Q: What does MACE-MPA-0 (machine-learned potential) give for cubic TiMnCoGa in No. 216 ((001) in-plane biaxial strain of -0.8%)?
A: The mean atomic volume is 12.7 Å3/atom.

Task: estimate the PET-OMat-S (machine-learned potential) result for tetragonal Ca2MgAu4Ga3 in No. 115.
Answer: E_form -0.60 eV/atom